| Compound | Case | Method | Remark | Zr 3d5/2 binding energy (referenced to the vacuum level of the adsorbate-free surface, calibrated to one measured line) [eV] |
|---|---|---|---|---|
| hydroxylated m-ZrO₂(1̄11) at a bridging OH coverage of 4.5 nm⁻² | surface Zr atom (bonded to 6 O, and to F of the adsorbate; 1.6 Å below the adsorbate-free surface's top heavy atom) beside intact adsorbed octafluorocyclobutane, adsorption density 0.75 nm⁻² | HSE06 ΔSCF on r2SCAN+rVV10 geometries | its lab check passed, but had no case like this; its calibration, in a metal, may not carry over; less sure for a transition metal in a compound | 185.90 |
| amorphous InGaZnO4 with 6.9 OH per nm² | Zr atom (in C4H12N2Zr; bonded to 2 N, and to 3 O of the surface) of the adsorbed product of the step O-H* + O-Zr(NMe2)3* → (O)2Zr(NMe2)2* + HNMe2 (earlier: Zr(NMe2)4 binds at O-H and loses NMe2 as HNMe2), coverage 0.86 per nm² | HSE06 ΔSCF on r2SCAN+rVV10 geometries | its lab check passed, but had no case like this; one small patch, and a learned potential made the glass; the surface is metastable, as it has a lower form; its calibration, in a metal, may not carry over; the product may have lower forms; less sure for a transition metal in a compound | 185.38 |
| Si(100)-(2×1), with one F on each dimer atom | Zr atom (bonded to 4 Cl, and to 2 F of the surface) of intact adsorbed ZrCl4, coverage 0.85 per nm² | r2SCAN ΔSCF on r2SCAN+rVV10 geometries | its lab check passed, but had no case like this; its calibration, in a metal, may not carry over; at best metastable, as a reacted form is lower; less sure, as electrons probably drifted into a level that the hole pulls down; less sure for a transition metal in a compound | 188.37 |